{"compound": "indium gallium aluminum antimonide (InGa₅AlSb₇)", "space_group": "Cm", "system": "neutral Sb vacancy defect (VSb) (site 4 of 7), 28-atom supercell, referenced to the pure elements", "method": "hybrid DFT (HSE06)", "remark": "doubtful: it includes the strain energy of another functional's geometry", "formation enthalpy [eV]": 2.69}
{"compound": "Pd-Zn-Ga-Sn compound Pd₄Zn₂GaSn", "space_group": "P4/mmm", "system": "neutral Ga-on-Zn antisite (GaZn) (14-fold site), 32-atom supercell, referenced to the pure elements", "method": "DFT-PBEsol", "formation enthalpy [eV]": 0.12}
{"compound": "SrW2O6", "space_group": "C2/m", "system": "neutral O vacancy (site 1 of 2), 27-atom cell, from the pure elements", "method": "hybrid DFT (HSE06)", "formation enthalpy [eV]": 5.51}
{"compound": "Sn₂SiGe₃", "space_group": "I4̄m2", "system": "neutral Ge-on-Sn antisite (GeSn), 30-atom supercell, referenced to the pure elements", "method": "revTPSS", "remark": "doubtful: it includes the strain energy of another functional's geometry", "formation enthalpy [eV]": -0.08}
{"compound": "lanthanum gallium selenide (LaGaSe₂)", "space_group": "Pmn2₁", "system": "neutral H interstitial defect (Hᵢ), 32-atom supercell, referenced to the pure elements", "method": "r2SCAN+D3(BJ)", "formation enthalpy [eV]": 0.98}
{"compound": "nickel gallium antimonide (Ni₅Ga₂Sb)", "space_group": "I4/mmm", "system": "neutral Ga-on-Sb antisite (GaSb), 32-atom supercell, referenced to the pure elements", "method": "hybrid DFT (HSE06)", "remark": "doubtful: it includes the strain energy of another functional's geometry", "formation enthalpy [eV]": -0.24}
{"compound": "RbKSn2Bi2", "space_group": "P3m1", "system": "neutral Bi interstitial, 24-atom cell, from the pure elements", "method": "BLYP", "formation enthalpy [eV]": 1.48}
{"compound": "SrPtAu11", "space_group": "P-1", "system": "neutral Au vacancy (site 2 of 7), 26-atom cell, from the pure elements", "method": "hybrid DFT (HSE06)", "remark": "doubtful: it includes the strain energy of another functional's geometry", "formation enthalpy [eV]": 0.96}
{"compound": "V-Pt-Ni compound V₃Pt₄Ni", "space_group": "Pmmm", "system": "neutral Pt vacancy defect (Va_Pt) (next to 4 Pt and 8 V), 32-atom supercell, referenced to the pure elements", "method": "DFT-PBEsol", "formation enthalpy [eV]": 3.13}
{"compound": "La-Y-Ga compound La₃YGa₄", "space_group": "P4/mmm", "system": "neutral Y vacancy defect (VY), 32-atom supercell, referenced to the pure elements", "method": "hybrid DFT (HSE06)", "remark": "doubtful: it includes the strain energy of another functional's geometry", "formation enthalpy [eV]": 2.38}
{"compound": "niobium vanadium silicide (Nb₄VSi₃)", "space_group": "C2/c", "system": "neutral Si vacancy defect (Va_Si) (next to 8 Nb and 2 Si), 32-atom supercell, referenced to the pure elements", "method": "DFT (r2SCAN)", "formation enthalpy [eV]": 3.14}
{"compound": "BaAgZn2", "space_group": "R3m", "system": "neutral Zn-on-Ag antisite, 32-atom cell, from the pure elements", "method": "GAM", "remark": "doubtful: it includes the strain energy of another functional's geometry", "formation enthalpy [eV]": -0.04}
{"compound": "Cs₂CuAuCl₂Br₄", "space_group": "I4/mmm", "system": "neutral Cs vacancy defect (VCs), 30-atom supercell, referenced to the pure elements", "method": "PET-OMat-S (machine-learned potential)", "formation enthalpy [eV]": 4.31}
{"compound": "Na-Au-Sn compound Na₂AuSn₃", "space_group": "P6₃/mmc", "system": "neutral Na vacancy defect (VNa) (16-fold site), 24-atom supercell, referenced to the pure elements", "method": "DFT (r2SCAN)", "formation enthalpy [eV]": 1.19}
{"compound": "cesium potassium cadmium antimonide (CsKCd₂Sb₂)", "space_group": "P3̄m1", "system": "neutral Sb vacancy defect (VSb), 24-atom supercell, referenced to the pure elements", "method": "hybrid DFT (HSE06)", "remark": "doubtful: it includes the strain energy of another functional's geometry", "formation enthalpy [eV]": 2.46}
{"compound": "tin platinum germanide (SnPtGe)", "space_group": "F4̄3m", "system": "neutral Ge vacancy defect (VGe), 24-atom supercell, referenced to the pure elements", "method": "PET-OMat-S (machine-learned potential)", "formation enthalpy [eV]": 0.48}
{"compound": "CsNi2F6", "space_group": "I41/amd", "system": "neutral Cs vacancy, 36-atom cell, from the pure elements", "method": "DFT (r2SCAN)", "formation enthalpy [eV]": 5.82}
{"compound": "CaTl2Br4", "space_group": "P-1", "system": "neutral H interstitial, 35-atom cell, from the pure elements", "method": "DFT-PBEsol", "formation enthalpy [eV]": 2.44}
{"compound": "mercury zinc telluride (HgZnTe₂)", "space_group": "P1", "system": "neutral Hg vacancy defect (VHg) (site 2 of 3), 24-atom supercell, referenced to the pure elements", "method": "hybrid DFT (HSE06)", "remark": "doubtful: it includes the strain energy of another functional's geometry", "formation enthalpy [eV]": 2.23}
{"compound": "calcium yttrium zirconium nitride (CaY₃Zr₂N₆)", "space_group": "C2/m", "system": "neutral N vacancy defect (VN) (next to 2 Ca, 3 Y and 1 Zr), 36-atom supercell, referenced to the pure elements", "method": "PET-OMAD-S (machine-learned potential)", "formation enthalpy [eV]": 3.46}
{"compound": "Cs-Tl-Bi compound Cs₄TlBi₃", "space_group": "Pmm2", "system": "neutral Tl-on-Bi antisite (TlBi) (site 2 of 3), 32-atom supercell, referenced to the pure elements", "method": "SevenNet-0 (machine-learned potential)", "formation enthalpy [eV]": 0.58}
{"compound": "2H-SnS₂", "system": "neutral native Sn interstitial (Snᵢ), 27-atom host supercell, S-rich regime", "method": "DFT (LDA)", "formation enthalpy [eV]": 3.15}
{"compound": "vanadium tungsten boride (VW₂B₂)", "space_group": "P4/mbm", "system": "neutral H interstitial defect (Hᵢ), 30-atom supercell, referenced to the pure elements", "method": "rev-vdW-DF2", "remark": "doubtful: it includes the strain energy of another functional's geometry", "formation enthalpy [eV]": 0.84}
{"compound": "palladium gold antimonide (Pd₁₂Au₃Sb)", "space_group": "P4/mmm", "system": "neutral Au vacancy defect (VAu) (site 1 of 2), 32-atom supercell, referenced to the pure elements", "method": "SevenNet-l3i5 (machine-learned potential)", "formation enthalpy [eV]": 1.39}